Computed values

monoclinic BiSb3PO4Cl [#8] by DFT (PBE) → mean distance from Bi to its 3 nearest neighbours 2.603 Å, mean distance from Sb to its 3 nearest neighbours 2.185 Å
monoclinic Bi2S3 [#12] by r2SCAN+D3(BJ) → mean distance from Bi to its 3 nearest neighbours 2.656 Å